First-principles data

r2SCAN meta-GGA gives a Zn atom (bonded to 5 O; 3.37 Å from the defect) at interstitial H (charge -1; as H on metal; nearest metals In at 1.8 Å, In at 2.0 Å, In at 3.3 Å, Zn at 3.4 Å and Ga at 3.4 Å) in amorphous InGaZnO4 of low density (5.53 g/cm³) (remark: not checked against measurements; a learned potential made the glass; usually not the lowest form at this charge; without the cell's charged background, about 0.2 eV higher per unit of positive charge; with the core hole its sign may differ) a ΔEB(Zn 1s, initial state) with respect to the pristine-film Zn average of -0.33 eV and an initial-state Zn 1s core-level binding energy shift relative to the same atom in the defect-free structure of -0.06 eV.